[r2SCAN+U+rVV10] tetragonal K2MnI5 [I4mm, tetragonal]: calculated band gap including spin-orbit coupling = 0.00 eV